Simulation summary

HfGe [Fm-3m] was studied in r²SCAN+SOC, where its cell volume per atom equals 19.8 Å^3/atom. Within DD-PBE0, Rh substituting for Ge in Ge2N2O [Cm] (1 in 12) is found to have a computed widest gap in the density of states around E$_{F}$ of 3.038 eV, a computed HOMO-LUMO energy gap ΔE$_{HL}$ of 3.038 eV, a total magnetic moment per cell of 1 Bohr magnetons and a maximum site-projected spin moment of 0.514 Bohr magnetons. Within PBEsol+SOC, the (110) face of InCoIrHf [#216] (6.7 Å thick film) is found to have a density of states within about 0.2 eV of the Fermi energy of 0.739 states/eV per atom, a maximum site-projected spin moment of 0.435 Bohr magnetons and a maximum absolute m$_{orb}$ over all atomic sites of 0.028 Bohr magnetons. Within GGA-PBEsol, a substitutional germanium impurity at the oxygen site (GeO) in delafossite CuScO$_{2}$ [#166] (1 in every 14 substituted) is found to have an energy of substitution of 6.87 eV. A neutral missing titanium atom (VTi) (next to 10 Si, 2 Ti and 2 W) in WTi$_{3}$GeSi$_{7}$ [#3] (36-atom supercell, elemental reference states) was studied in r²SCAN, where its E$_{form}$ equals 3.79 eV. Neutral tungsten on the iron site (W$_{Fe}$) in FeWV$_{2}$ [#225] (calculated in a cell of 32 atoms) was studied in GGA-PBEsol (remark: doubtful: the average over energy may be far from the value at the Fermi level itself, and can even change the other way), where its density of states within about 0.4 eV of the Fermi energy equals 0.735 states/eV per atom. Neutral rhodium on the indium site (RhIn) in InPtRh$_{2}$ [#123] (32-atom supercell, elemental reference states) was studied in PET-OMAD-S (machine-learned potential), where its E$_{form}$ equals 0.69 eV. Within r²SCAN, the (100) face of Fe$_{4}$ZrSi$_{2}$ [#136] (6.8 Å thick film) (remark: doubtful) is found to have a vacuum work function of 4.54 eV. PdNa$_{2}$Se$_{2}$ [#36] was studied in DD-RSH-CAM, where its computed widest gap in the density of states around E$_{F}$ equals 1.981 eV and its computed HOMO-LUMO energy gap ΔE$_{HL}$ equals 1.981 eV. Within GGA-PBEsol, the (010) surface of ZrCoGa2 [Cmcm] (9.4 Å film) is found to have a density of states within about 0.2 eV of the Fermi energy of 0.768 states/eV per atom. The (010) surface of MoNiP [Pnma] (10.9 Å film) was studied in r²SCAN, where its average nearest-neighbour interatomic distance equals 2.263 Å, its extent of the slab's atomic coordinates along the surface normal equals 9.229 Å and its minimum distance between any two atoms equals 2.195 Å. A neutral missing aluminum atom (VAl) (site 2 of 4) in Al$_{9}$PtMoW [#149] (calculated in a cell of 36 atoms) was studied in r²SCAN, where its density of states within about 0.4 eV of the Fermi energy equals 0.435 states/eV per atom. Ca substituting for Mg in Mg2YPt9 [P4/mmm] (1 in 4) was studied in GGA-PBEsol, where its energy of substitution equals 0.10 eV. Y$_{5}$SiSe$_{5}$ [#2] was studied in r²SCAN+rVV10, where its density of states within about 0.4 eV of the Fermi energy equals 0.211 states/eV per atom. Within GGA-PBEsol, the (110) face of B2 uranium antimonide (7.8 Å thick film) is found to have a density of states within about 0.2 eV of the Fermi energy of 2.958 states/eV per atom, a spin polarization near E$_{F}$ of 85.55 % and a maximum site-projected spin moment of 2.534 Bohr magnetons. Within r²SCAN+rVV10, TaNbS4 [Pm] (remark: doubtful: it includes the strain energy of another functional's geometry) is found to have a TaS$_{2}$–NbS$_{2}$ mixing energy (R3m endmembers as reference) of -4.468 meV atom⁻¹.